First-principles data

crystal & space group & system & theory & result \\
\hline
germanium-III & - & Co$_{Ge}$ defect (site 1 of 2), 1 out of 48 & LDA & computed gap between filled and empty levels 0.000 eV \\
MnRh2Al & Fm-3m & (110) surface, 6.3 Å film & LDA & work function 4.68 eV \\